Computed values

[HSE06] Mg5Nb2Se4Cl8 (#164): theoretical band gap = 0.6 eV
[r2SCAN] Li2CuN (#33): theoretical band gap = 0.7 eV
[r²SCAN+U] CuMoF8 (#119): theoretical band gap = 1.8 eV
[r2SCAN] CsPbBiF6 (#156): theoretical band gap = 4.5 eV